First-principles data

crystal	symmetry	functional	remark	density of states N(E) averaged over approximately E<sub>F</sub> ± 0.4 eV [states/eV per atom]	near-E<sub>F</sub> spin polarization [%]	maximum atom-resolved spin moment [μ_B]
Mn2Ag5Ga	Pbam	r²SCAN	not the ground state	0.391	-30.32	4.312